Calculated properties

the reaction MoO2F2* → MoO2F* + F* on Mo(321) was studied in harmonic transition-state theory on r²SCAN+rVV10//rev-vdW-DF2 (remark: the same calculation in rev-vdW-DF2 missed its lab check on barriers; it probably has a faster way to split), where its log10 of the rate constant of the forward reaction in s⁻¹ at 200 °C equals 7.9, its log10 of the rate constant of the forward reaction in s⁻¹ at 300 °C equals 8.8, its log10 of the rate constant of the forward reaction in s⁻¹ at 400 °C equals 9.5, its log10 of the site-normalized backward rate constant in s⁻¹ at unit coverages, 300 °C equals 2.6 and its log10 of the reaction probability per incident gas molecule at 300 °C equals 0.0.
Within harmonic transition-state theory on rev-vdW-DF2, the reaction WOCl3* → WOCl2* + Cl* on W(110) (remark: this method missed its lab check on barriers; further bonds break past the saddle) is found to have a log10 of the rate constant of the forward reaction in s⁻¹ at 200 °C of 10.4, a log10 of the rate constant of the forward reaction in s⁻¹ at 300 °C of 10.8, a log10 of the rate constant of the forward reaction in s⁻¹ at 400 °C of 11.1 and a log10 of the site-normalized backward rate constant in s⁻¹ at unit coverages, 300 °C of 7.3.